Calculated properties

GGA-PBE gives TaNbC2 (#187) (-0.75% isotropic strain within the (0001) plane) a DOS within ~0.2 eV of E_F of 0.838 states/eV per atom, an elastic strain energy of 2.560 meV/atom and a mean biaxial stress (tension positive) of -4.732 GPa.
PET-OMat-S (machine-learned potential) gives SnPb2CGe2 (I-4m2) an elastic stiffness coefficient c44 of 32.65 GPa, a Hill-averaged Poisson ratio of 0.295, an isotropic aggregate V_P of 3.398 km/s, an aggregate shear-wave velocity V_S of 1.832 km/s and a Debye temperature from elastic constants of 202.1 K.
PBE+U gives GdRh4Al2Ge4 (#121) a net magnetic moment μ of 0.00 Bohr magnetons per atom.
PBE+U gives Cu2NiF6 (P42/mnm) an a of 4.731 Å and a c of 9.402 Å.
GGA-PBE predicts that ZrSiO4 (#115) has a calculated smallest direct gap of 2.322 eV.
DFT-LDA predicts that Mg5ZnO6 (#12) (ε_[100] = -3.6%, uniaxial) has a directionally averaged hole effective mass (harmonic mean) of 1.786 m₀, an elastic strain energy of 11.40 meV/atom and an applied uniaxial stress (σ > 0 for tension) of -11.61 GPa.
GGA-PBEsol gives BeZn2S2Se (#156) an elastic stiffness coefficient c13 of 45.32 GPa, an elastic stiffness coefficient c33 of 156.6 GPa, an elastic stiffness coefficient c44 of 33.24 GPa, a Hill-averaged Poisson ratio of 0.294, an isotropic aggregate V_P of 5.483 km/s and an aggregate shear-wave velocity V_S of 2.963 km/s.
DFT-LDA predicts that Fe7Pd (#65) (ε_[100] = +1%, uniaxial) has a net magnetic moment μ of 2.16 Bohr magnetons per atom.
WC predicts that Y2TaNbO8 (C2) (+2.25% biaxial strain in the (010) plane) has a calculated band gap of 3.61 eV.
rSCAN predicts that VNbO4 (#113) (FM spin arrangement) has a net magnetic moment μ of 0.33 Bohr magnetons per atom.
PW91 gives RbAuSe (#63) a CBM effective mass of 0.62 m₀.
GGA-PBE predicts that ScInN2 (#166) (ε_[0001] = +1.5%, uniaxial) has an a of 3.274 Å, a c of 15.98 Å, a theoretical density of 6.306 g/cm3, a mean nearest-neighbour distance of 2.292 Å, a d_min(In–first shell) of 2.355 Å and a d_max from In to its first coordination shell of 2.355 Å.